Calculated properties

Compound; Symmetry; Theory; Result
ThCd2Pb; P4/mmm; r2SCAN; "average QTAIM charge of Th 1.47 e; average QTAIM charge of Cd -0.35 e; average QTAIM charge of Pb -0.77 e"
Hf2TiO6; P42/mnm; r2SCAN; energy spacing of the two uppermost valence bands 0.25 eV